Simulation summary

hexagonal GaAgV4C2 (No. 187), B substitutional on C (B_C), 1 in every 8 substituted by DFT-LDA → density of electronic states g(E) within roughly 0.4 eV on either side of the Fermi level 0.588 states/eV per atom
B2 CuPd, Mo substitutional on Cu (Mo_Cu), 1 in every 16 substituted by hybrid DFT (HSE06) (remark: doubtful: a missing or small moment may come from starting with too little spin, or none) → density of electronic states g(E) within roughly 0.4 eV on either side of the Fermi level 0.268 states/eV per atom